Computed values

crystal	system	theory	remark	ground-state intrinsic atomic orbital (IAO) charge on the aluminum atom [e]
Al2O3 on Si(001)	Al atom (bonded to 4 O at 1.82 to 2.04 Å and 1 Al at 2.78 Å; 1.6 Å from the defect's centre; 2.5 Å into the amorphous Al2O3 from the interface) at an O vacancy (charge 0; 2.8 Å into the amorphous Al2O3 from the interface) in a stack	HSE	one small model of the interface	1.00
orthorhombic Hf0.5Zr0.5O2(100) on amorphous SiO2	added Al atom (bonded to 4 O at 1.74 to 1.84 Å; 1.2 Å into the orthorhombic Hf0.5Zr0.5O2 from the interface) at an O vacancy with 2 Al in place of Hf and Zr beside it (charge -2; 1.0 Å into the orthorhombic Hf0.5Zr0.5O2 from the interface) in a stack	HSE	one small model of the interface; the alloy is an ordered stand-in	1.24
monoclinic HfO2(001) on amorphous SiO2	added Al atom (bonded to 5 O at 1.77 to 2.00 Å; 1.0 Å into the monoclinic HfO2 from the interface) at an O vacancy with 2 Al in place of 2 Hf beside it (charge +2; 1.2 Å into the monoclinic HfO2 from the interface) in a stack	HSE	one small model of the interface; atoms move off their sites	1.25
SiO2 on Si3N4	added Al atom (bonded to 4 N at 1.77 to 2.05 Å; 1.4 Å into the amorphous Si3N4 from the interface) at a Si dangling bond (backed by three N) with Al in place of the Si (charge +2; 1.4 Å into the amorphous Si3N4 from the interface) in a stack	HSE	one small model of the interface; atoms move off their sites	1.17